DFT results

Within DFT (r2SCAN), boron interstitial at the coincident-site interface joining the tetragonal polymorph of MoSi<sub>2</sub>(110) to the N-terminated TiN(111) face (one solute atom per 0.71 nm², with TiN strained 0.9% and 0.6% to fit a 4:9 surface-cell match at 0.1° rotation) (remark: this method missed its lab check; an idealized interface, with no sites tried inside the TiN; the fracture surfaces are metastable) is found to have a change in Griffith work of interfacial separation per solute atom (Rice-Wang, negative if embrittling), solute on the TiN fracture surface of -0.95 eV and a W<sub>sep</sub>(segregated) − W<sub>sep</sub>(clean) per unit area, solute on the TiN fracture surface of -0.21 J/m^2.

I substituting for one Ru atom in the outermost plane of stepped Ru(10-15) (I displaced from the lattice site after relaxation) was studied in rev-vdW-DF2 (remark: this method missed its lab check on pure metals), where its substitution energy of I for Ru (I referenced to gas-phase HI minus ½ H<sub>2</sub>, Ru to solid Ru) equals -2.11 eV and its E<sub>segr</sub> from a like site at 3.9 Å depth to this site (negative if exothermic) equals -5.60 eV.